compound; space group; functional; result
Y4Rh2Ag; R-3m; r2SCAN meta-GGA; calculated band-gap energy 0.0 eV
Tl3USe3; P21/m; r2SCAN+rVV10; "shortest U–Se distance 2.88 angstrom; shortest Tl–Se distance 3.04 angstrom"
CrTi3(PO4)6; R3; r2SCAN shifted to the HSE06 gap; "ordinary refractive index at 589 nm 2.49; refractive index nc at 589 nm 2.59"
SrMg2PtSi; I4mm; r2SCAN meta-GGA; "main component Vzz of the EFG tensor at Sr 6.59 ×10²¹ V/m²; asymmetry parameter η of the Sr EFG tensor 0.00; magnitude of the Sr quadrupole coupling constant 48.6 MHz; highest-frequency Sr NQR line 8.10 MHz; main component Vzz of the EFG tensor at Mg -0.78 ×10²¹ V/m²; asymmetry parameter η of the Mg EFG tensor 0.82"
PdBiSb; P21/m; r2SCAN+rVV10; "interband ε2 at 0.5 eV 63; interband ε2 at 0.75 eV 43; interband ε2 at 1 eV 41; interband ε2 at 1.25 eV 36; interband ε2 at 1.5 eV 30; interband ε2 at 2 eV 24"
Bi2Ga2Cr2O9; Pbam; r2SCAN+U; "B/G ratio 1.86; P-wave velocity VP 5.16 km/s; S-wave velocity VS 2.89 km/s; mean acoustic wave velocity 3.22 km/s; T_Debye 407 K; minimum lattice contribution to the thermal conductivity 1.1 W/(m K)"
RbBiZnF6; P-31c; r2SCAN meta-GGA; formation energy -2.6 eV/atom
Y2PdAgGa4; Amm2; r2SCAN meta-GGA; "single-crystal elastic constant C44 42.2 GPa; single-crystal elastic constant C55 63.7 GPa; single-crystal elastic constant C66 76.4 GPa"